DFT results

Fe2Co (P-3m1), (10-10) surface, 10.3 Å film by HSE06 => WF 4.26 eV